At the DFT-r2SCAN level, a N dopant on a C site neighboring a S dopant on a C site (N_{C}–S_{C}) in 4H-silicon carbide (lowest formation energy configuration for each q) (remark: the pair may not be bound; its two charges lie on unlike sites or axes; not checked against measurements) shows a (2+/1+) thermodynamic transition level above the valence band edge of 1.63 eV, a pressure coefficient of the (+2/+1) charge transition level with respect to the valence band edge of 7 meV/GPa and a pressure coefficient of the energy separation from the (+2/+1) level up to the CBM of -5 meV/GPa. According to optB88-vdW//rev-vdW-DF2, the reaction MoH2Cp2* → MoH2(cyclo[CCHCHCHCH])(Cp)* + H* on Mo(110) precovered with 10.3 CO per nm² (1.75 nm² surface supercell) (remark: the same calculation in rev-vdW-DF2 missed its lab check on clean surfaces' barriers; the barrier may be far too high, as the path may not begin at the reactant's lowest pose; any barrier to entering the layer is left out) has a transition-state energy referenced to the vapour-phase reactant of -0.72 eV. According to DFT-r2SCAN, an O vacancy with added 2 H near the interface of La-doped HfO2/SiO2 on Si(001) (0.2 Å into the amorphous HfO2 from interface 2, the first interface of SiO2 with HfO2) (remark: one site in one model; includes a wider rearrangement of the stack; a lower structure may be missing; not checked against measurements) has a binding energy (positive if bound) relative to 2 separate atoms of interstitial H 4.2 Å into the amorphous HfO2 (Fermi level at mid-gap of Si) of 0.45 eV and a binding energy (positive if bound) relative to 2 separate atoms of interstitial H 4.2 Å into the amorphous HfO2 (Fermi level at the CBM of Si) of 1.02 eV. According to PBEsol ΔSCF on HSE06 geometries, an O atom (bonded to 3 Hf at 2.04 to 2.26 Å; 4.1 Å from the defect's centre; 4.2 Å into the amorphous HfO2 from the interface) at an O vacancy (charge +2; 0.5 Å into the amorphous HfO2 from the interface) in a stack of non-crystalline HfO₂ layer over a non-crystalline Al₂O₃ underlayer (remark: atoms' shifts narrowly missed their lab check; one small model of the interface; includes a wider rearrangement of the stack; atoms move off their sites) has an O 1s XPS peak shift toward higher binding energy from the average position inside the amorphous HfO₂ before the defect is introduced of 0.57 eV, an oxygen 1s chemical shift excluding final-state screening, referred to the average photoemission line inside the amorphous HfO₂ film without the defect of 0.60 eV and a final-state shift ΔE_FS(O 1s) vs. the mean line inside a-HfO₂ without the defect of -0.03 eV. According to PBEsol on rescaled r2SCAN geometries, P bound to the C vacancy in TaC (tantalum carbide) (space group No. 225) (P coordinated by 6 Ta, vacancy formation energy included, P from PH₃ releasing H₂, removed C referenced to elemental C) (remark: not checked against measurements) has a solution energy without ZPE correction of 2.02 eV and a ZPE-corrected solution energy (ZPE from r2SCAN) of 1.87 eV. According to r2SCAN+rVV10, B1-phase GaN with Mg occupying 37.5% and W occupying 12.5% of cation sites (fully relaxed, single Ga₂₄Mg₁₈W₆N₄₈ SQS) (remark: the same calculation in HSE06 missed its lab check) has a computed band gap (counting any defect levels) of 1.6 eV. According to r2SCAN on r2SCAN+rVV10 geometries, the adsorbed product of the step N-H* + SiH3(NiPr2) → N-SiH3* + HNiPr2 on AlN(10-10) surface with every topmost Al capped by one NH₂ and every topmost N by one H (coverage 1.08 × 10¹⁴ cm⁻²) (remark: the product may have lower forms) has an adsorbate-induced vacuum level shift relative to the adsorbate-free surface of 0.38 eV. According to RPBE, an isolated Cu adatom at the A step of stepped Mg(0001) (square microfacet) (remark: the same calculation in r2SCAN+rVV10 missed its lab check on metal adatoms; the adatom is metastable, as it's lower once it enters or rearranges the surface) has an E_ads(step foot) relative to the gas-phase atom (negative = exothermic) of -2.812 eV. According to optB88-vdW//rev-vdW-DF2, C₂H₂* dissociating to CHC* + H* on Al/Cu-terminated θ-CuAl₂(101) (remark: not checked against measurements) has a reaction energy for separately adsorbed reactants and products of 0.73 eV. At the LAK on r2SCAN geometries level, a Zn atom (bonded to 4 O; 3.89 Å from the defect) at an O vacancy holding one H (charge -1; as H on metal; the missing O was bonded to 4 Zn; nearest metals Zn at 1.7 Å, Zn at 1.8 Å, Zn at 2.3 Å, Zn at 3.2 Å and Zn at 3.4 Å) in a-InZnO (In:Zn = 1:2) (remark: such values missed their lab check; a learned potential made the glass; it may ionize in a larger cell; metals trap two of the electrons, and in HSE06 such forms are almost never as stable as charge +1; includes a lasting rearrangement of the glass) shows a ⁶⁷Zn quadrupole coupling constant (C_Q) of 10.7 MHz. According to HISS + transition-state theory with r2SCAN prefactors, vacant O site in amorphous In–Ga oxide (In:Ga = 1:2) (independent structural model 3 with 180 atoms) (remark: a learned potential made the glass; not checked against measurements) has an activation energy of diffusion for the defect in the +2 charge state, 100–400 °C of 1.50 eV and a base-10 logarithm of the diffusivity prefactor D_0 in cm²/s in the +2 charge state, 100–400 °C of 0.8. According to LAK on r2SCAN geometries, ZnTe (F-43m) with Al on 1.56% of the Zn sites (2.8×10²⁰ cm⁻³) (periodic array of neutral dopants, at the undoped r2SCAN+rVV10 lattice, no spin-orbit coupling) (remark: not checked against measurements; the sampled k-points may miss some valleys) has a penetration of the Fermi level into the conduction band of 0.404 eV. According to ωB97M-V//ωB97X-D3(BJ), gaseous CoCl2(thf) (name: dichloro(tetrahydrofuran)cobalt) has an energy of the relaxed cation relative to the cation at the neutral geometry of -0.50 eV and a negative of the anion's reorganization energy from the neutral geometry (anion fragments into a loose complex) of -0.56 eV. At the DFT-r2SCAN level, a free-standing 3.07 nm thick (111) film of Al3Sc (space group Pm-3m) (13 atomic layers, with 3.5 F atoms/nm² adsorbed in an ordered layer on the top face, 300 K, current along [10-1]) (remark: not checked against measurements) shows a ballistic conductance per unit width G/W of 14.4 G₀/nm, a ballistic conductance normalised to cross-sectional area of 0.364 ×10¹⁵ S/m², a bulk-normalized ballistic conductance per area of 0.637, a σ/σ_bulk in the constant relaxation time approximation with τ = τ_bulk of 0.400 and a ballistic conductance relative to the clean film along the same crystal direction of 0.966. At the DFT-r2SCAN level, a S dopant on a N site neighboring a vacancy on the Ga sublattice (S_{N}–V_{Ga}) in alpha-gallium nitride (charge -2, Cs symmetry, atom: the defect's S, with 3 Ga as neighbours) shows a highest local vibrational mode (LVM) frequency with only this atom allowed to move of 372 cm^-1, an Einstein wavenumber along the intermediate principal axis (all other atoms fixed) of 365 cm^-1 and an Einstein wavenumber along the softest principal axis (all other atoms fixed) of 294 cm^-1. According to DFT (LDA), polar orthorhombic (Pca21) Hf0.75Zr0.25O2 with Ga on 12.5% of the cation sites and compensating vacancies on 3.12% of the O sites (stress-free, one quasi-random Hf21Zr7Ga4O62 cell, single domain, axis 1 the long one and 3 along the polarization as counted from fluorite) (remark: not checked against measurements) has a piezoelectric stress constant e33 of -1.43 C/m², a piezoelectric stress constant e31 of -1.17 C/m², a piezoelectric stress constant e32 of -1.57 C/m², a piezoelectric stress constant e15 of -0.08 C/m² and a piezoelectric stress constant e24 of 0.74 C/m². According to PBEsol ΔSCF on r2SCAN+rVV10 geometries, a C atom (bonded to 3 H and O; one of 4 alike) of intact adsorbed Ti(OMe)4 on pristine (0001) facet of α-phase Al₂O₃ (coverage 0.73 × 10¹⁴ cm⁻²) (remark: not checked against measurements) has a core-level C 1s binding-energy shift (relative to C bonded to 3 H and O in gaseous Ti(OMe)4) of -0.23 eV. At the r2SCAN+rVV10 level, single-layer α-In₂Se₃-structured AlInTe₃ with atomic planes Te/Al/Te/In/Te from the bottom up (uniform switching at fixed lattice from fourfold-below, sixfold-above, s = path length summed over all atoms, polar form having its fourfold metal below) (remark: not checked against measurements) shows an E(s) − E(0) at s = 5.06 Å of 71.0 meV per 5-atom cell. At the ωB97M-V/SMD//B3LYP-D4 level, the intermediate in the aqueous cleavage of the Si-C bond of Si(OSiH3)(OH)2-CH3 (a cluster model of a low-k organosilicate) by water (helped by NH3) (3 further explicit waters, etchant at 1 mol/L, associative path; at this point: adduct) shows a Si-C Wiberg bond order (bond to the leaving group) of 0.75, a charge of the central Si in Knizia's intrinsic atomic orbital scheme of 1.77 e and an IAO atomic charge on the departing C atom of -0.92 e. According to PBEsol on HSE06 geometries, a B dopant on a Mg site neighboring a Sc dopant on a Mg site (B_{Mg}–Sc_{Mg}) in rock-salt magnesium oxide (charge +1, spin 1/2, about Cs symmetry, nucleus: B with 3 O at 1.53 to 1.54 Å and 3 Mg at 2.53 Å, part of the defect and with the most spin) has a ¹¹B isotropic HFCC of 556 MHz, a dipolar hyperfine coupling T of ¹¹B (A∥ = a_iso + 2T) of 30.9 MHz, a ¹¹B nuclear quadrupole coupling eQV_zz/h of -0.78 MHz and a spin-up minus spin-down electron count in the atom's Voronoi cell of 0.556 electrons. According to B3LYP-D4/C-PCM, the transition state in the aqueous oxidation of the Si-H bond of Si-H at a corner of a ten-atom cage cut from silicon and capped with H, as on a (111) face (a cluster model of silicon) by H2O2 with HF (3 further explicit waters, etchant at 1 mol/L, its parts already together, one-step oxidation; at this point: Si-O forms, H-O forms, Si-H breaks, O-O breaks and 4 H transfers) has a Si-H bond distance (bond to the leaving group) of 1.548 Å, an unsigned wavenumber of the imaginary mode of 537 cm^-1, a forming Si–O bond distance of 1.880 Å and a ∠(forming bond, bond to LG) of 63 °. According to LAK on r2SCAN geometries, an In atom (neighbours O at 2.06, 2.07, 2.12, 2.28 and 2.51 Å; nearest metal Ga at 2.90 Å; 4.53 Å from the defect) at an O vacancy with one H 2.9 Å away (charge 0; as H on metal; the missing O was bonded to 3 In; the metals nearest to the vacant site are In at 2.1 Å, In at 2.5 Å, In at 2.6 Å, Ga at 2.7 Å and Ga at 3.1 Å) in amorphous oxide with a metal composition of In:Ga:Zn = 2:1:3 (remark: not checked against measurements; a learned potential made the glass; the structure isn't a minimum in HSE06; it may ionize in a larger cell; the isotropic part lacks core polarization; this form is never the stable one in HSE06) has a ¹¹⁵In isotropic hyperfine coupling constant of 69.2 MHz, a principal ¹¹⁵In hyperfine coupling constant of least magnitude of 68.4 MHz, a ¹¹⁵In HFCC (intermediate-magnitude principal component) of 68.6 MHz and a largest-magnitude eigenvalue of the In-115 hyperfine matrix of 70.5 MHz. According to r2SCAN with a full core hole, an O atom (neighbours Ga at 1.93 Å (which has 5 O), Ga at 1.99 Å (5 O), In at 2.26 Å (6 O), In at 2.27 Å (6 O); 1.67 Å from the defect) at an O vacancy (charge +2; the missing O was bonded to 3 Ga; nearest metals Ga at 1.6 Å, Ga at 2.1 Å, Ga at 2.7 Å, Ga at 2.7 Å and In at 3.2 Å) in a-InGaZnO₄ model prepared by cooling at 3 K/ps (broadening = 1 eV, energy calibrated to expt. ZnO peak) (remark: such values missed their lab check; a learned potential made the glass; includes a lasting rearrangement of the glass) has an oxygen K-edge XAS onset (0.25 Mb cross-section threshold) of 532.16 eV, an E_centroid (O K-edge XAS, 528–548 eV) of 538.88 eV, a photon energy of the 1st of 2 absorption maxima at the oxygen K edge of 533.8 eV and a photon energy of O K-edge absorption peak 2 of 2 of 540.8 eV. At the PBEsol on HSE06 geometries level, Zn on Ga's site next to Zr on Ga's site in beta-Ga2O3 (space group C2/m) (charge +1, spin 1/2, on the Ga site with 4 O at a mean 1.84 Å and the Ga site with 6 O at a mean 2.00 Å, about C1 symmetry, nucleus: Zr with 6 O at 1.97 to 2.21 Å, part of the defect, 4.67 Å from the atom with the most spin) (remark: the isotropic part lacks core polarization) shows a b(⁹¹Zr) (axial hf coupling, A∥ = a + 2b) of -0.20 MHz. According to optB88-vdW//rev-vdW-DF2, bond scission in SiH₃N(CH₃)₂* to give N(CH₃)₂* and SiH₃* on Si-terminated NiSi₂(111) with a pre-existing Ni adlayer of 15.6 atoms per nm² (1.15 nm² surface supercell) (remark: the same calculation in rev-vdW-DF2 missed its lab check on clean surfaces' barriers; it binds differently on the clean surface; the clean surface's value is doubtful) has a ΔE_TS relative to the clean surface (gas-phase reference for both) of -0.46 eV. At the DD-PBE0 on HSE06 geometries level, Pd on Sn's site in rutile SnO2 (space group P42/mnm) (charge -1, spin 1/2, about C2h symmetry, nucleus: Pd with 6 O at 2.03 to 2.19 Å, part of the defect and with the most spin) (remark: transition-metal guests' couplings missed their lab check; the orbital term is left out, and may be large) shows an axial term (A∥ − a)/2 of the hyperfine interaction with the palladium-105 nucleus of -39.8 MHz. At the transition-state theory on HSE06-D3(BJ)//r2SCAN+rVV10 level, the reaction SiCl3* → SiCl2* + Cl* (further dissociation; following Si2Cl6 → SiCl3* + SiCl3*; the grafted Si is bonded to one O of the surface; SiCl3 = trichlorosilyl) on bare wz-ZnO(10-10) surface (surface cell area 1.34 nm²) (remark: not checked against measurements) shows a log10(k/s⁻¹) at 100 °C of 6.4, a log10(k/s⁻¹) at 200 °C of 7.7, a log10(k/s⁻¹) at 300 °C of 8.5 and a log10(k/s⁻¹) at 400 °C of 9.1. At the r2SCAN-D4/SMD//B3LYP-D4 level, the aqueous reaction HCl + AlCl2(AsH2)(H2O) → AsH3 + AlCl3(H2O) (undissociated molecules at 1 mol/L in pure water, no explicit solvent) (remark: checked against only a few measurements) shows a Gibbs free energy change for the reaction at 25 °C of -107.8 kJ/mol. According to DFT-r2SCAN, substitutional In on the Zr site in amorphous Cu₅₀Zr₅₀ (avg. over sites) (remark: not checked against measurements; a learned potential made the glass; only 1 site gave a value; sites were chosen for an easy hop of the host's atom) has a binding energy with an adjacent zirconium vacancy, positive when binding is favorable of 0.08 eV and a migration energy for exchange with a neighbouring Zr vacancy of 0.48 eV. According to r2SCAN+rVV10, the (010) surface of NiSi (indexed in Pnma with b as the shortest axis), initially clean, following adsorption of 21.3 fluorine atoms per nm² (surface unit cell of 1.13 nm²) (remark: a rebuilt layer, which a real surface needn't reach; the starting surface has a lower form) has an E_vac − E_F of 5.68 eV and a Δφ vs. the unmodified surface of 0.90 eV. According to HSE06 on r2SCAN geometries, an In atom (bonded to 5 O at 2.05 to 2.28 Å) in amorphous oxide with a metal composition of In:Ga:Zn = 5:1:3 (quenched structure 6, no defects) (remark: such values missed their lab check, which had only other elements; a learned potential made the glass) has a ¹¹⁵In quadrupolar coupling constant C_Q of -373 MHz. At the LAK on r2SCAN geometries level, an O atom (bonded to 2 In and 2 Zn; 2.60 Å from the defect) at an O vacancy (charge +2; the missing O was bonded to 3 In and 1 Zn; nearest metals Zn at 1.8 Å, In at 2.5 Å, In at 2.7 Å, In at 2.7 Å and Zn at 3.0 Å) in a-InZnO (In:Zn = 1:1) (remark: such values missed their lab check; a learned potential made the glass; includes a lasting rearrangement of the glass) shows a NQCC C_Q for ¹⁷O of -1.64 MHz.